Calculations on tetragonal Ga2 Pt4 Sr1 (space group P4₂/mnm) with PBEsol yield a formation energy of -0.74 eV per atom. With HSE06, we obtain for hexagonal Hf1 Mg1 Ni1 (space group P6̄2m) a formation energy of -0.15 eV per atom. With HSE06, we obtain for orthorhombic Co4 Nb2 Si4 Ta1 Ti1 (space group Pmm2) a formation energy of -0.13 eV per atom. With r2SCAN+rVV10, we obtain for monoclinic Al8 Fe1 Os2 Ru1 (space group Pm) (remark: doubtful: it includes the strain energy of another functional's geometry) a formation energy of -0.47 eV per atom. Calculations on Ti2Te5Se (space group Pm) with SCAN+rVV10 (remark: doubtful: it includes the strain energy of another functional's geometry) yield a formation energy of -0.62 eV per atom. With optB88-vdW, we obtain for orthorhombic Mo2 Nb1 Se8 Ti1 (space group Pmm2) (remark: doubtful: it includes the strain energy of another functional's geometry) a formation energy of -0.81 eV per atom. Calculations on tetragonal Ga1 La1 Rh1 (space group P4/nmm) with HSE06 (remark: doubtful: it includes the strain energy of another functional's geometry) yield a formation energy of -0.94 eV per atom. Calculations on tetragonal As4 Be1 Mg1 Pb1 Sn1 (space group I4̄) with mBEEF yield a formation energy of -0.24 eV per atom. Calculations on monoclinic As3 B2 In2 P1 (space group Cm) with PBEsol yield a formation energy of 0.18 eV per atom. Calculations on cubic Mo12 Pb3 Sn1 (space group Fm3̄) with PBEsol yield a formation energy of 0.30 eV per atom. Calculations on a free-standing 2D crystal of monoclinic Ga1 In3 Se4 (space group Pm) (1-layer slab) with PBEsol+D3 (remark: doubtful: it includes the strain energy of another functional's geometry) yield a formation energy of -0.43 eV per atom. With PBEsol, we obtain for Hf4NbMoC4N2 (space group C2) a formation energy of -0.91 eV per atom. With PBEsol, we obtain for monoclinic Br5 Cs2 I1 Pb2 (space group Cm) a formation energy of -1.38 eV per atom. With HSE06, we obtain for tetragonal B4 Ga3 P7 (space group I4̄m2) a formation energy of -0.27 eV per atom. With HSE06, we obtain for hexagonal Ga1 O2 Pd1 (space group P6₃/mmc) (remark: doubtful: it includes the strain energy of another functional's geometry) a formation energy of -1.39 eV per atom. Calculations on hexagonal Ca1 In2 La1 Pt4 (space group P6̄m2) with PET-OMAD-S (machine-learned potential) yield a formation energy of -0.78 eV per atom. With PET-OMAD-S (machine-learned potential), we obtain for orthorhombic Pb1 S2 Sn1 (space group Pmmn) a formation energy of -0.51 eV per atom. With r2SCAN, we obtain for a free-standing 2D crystal of S4 Se2 Sn3 a formation energy of -0.46 eV per atom. Calculations on tetragonal Ag1 Cs1 O1 (space group I4/mmm) with r2SCAN yield a formation energy of -0.87 eV per atom. Calculations on orthorhombic Mg2 O3 Zn1 (space group Cmmm) with LDA (remark: doubtful: it includes the strain energy of another functional's geometry) yield a formation energy of -2.63 eV per atom. With r2SCAN, we obtain for ZrPtCuAl (space group F-43m) a formation energy of -0.82 eV per atom. With SOGGA, we obtain for orthorhombic Al1 Ni1 W1 (space group Cmmm) (remark: doubtful: it includes the strain energy of another functional's geometry) a formation energy of -0.14 eV per atom. Calculations on rhombohedral C1 Sb1 Ti2 (space group R3̄m) with rev-vdW-DF2 (remark: doubtful: it includes the strain energy of another functional's geometry) yield a formation energy of -0.68 eV per atom. With BEEF-vdW, we obtain for orthorhombic Al4 As1 Cu2 P1 Se4 (space group C222) a formation energy of -0.60 eV per atom. With HSE06, we obtain for monoclinic S4 Sn1 Ti1 (space group P2₁/c) (remark: doubtful: it includes the strain energy of another functional's geometry) a formation energy of -0.62 eV per atom. With OFR2, we obtain for orthorhombic Ir1 V11 (space group Immm) (remark: doubtful: it includes the strain energy of another functional's geometry) a formation energy of -0.20 eV per atom. Calculations on monoclinic Li2 Pb2 S3 (space group C2/m) with HSE06 yield a formation energy of -0.93 eV per atom. Calculations on tetragonal Al2 Mo1 Rh3 (space group P4/mmm) with WC (remark: doubtful: it includes the strain energy of another functional's geometry) yield a formation energy of -0.75 eV per atom. Calculations on a free-standing 2D crystal of rhombohedral As1 Se3 Sn1 (space group R3m) (1-layer slab) with rev-vdW-DF2 yield a formation energy of -0.17 eV per atom. With HSE06, we obtain for orthorhombic Hf2 Ir6 Sc3 Zr1 (space group Cmmm) a formation energy of -1.12 eV per atom. Calculations on orthorhombic Co4 Nb5 Pt1 Ru2 (space group Imm2) with OFR2 (remark: doubtful: it includes the strain energy of another functional's geometry) yield a formation energy of -0.18 eV per atom. With r2SCAN, we obtain for Hf4AuZnN2 (space group P-6m2) a formation energy of -1.11 eV per atom.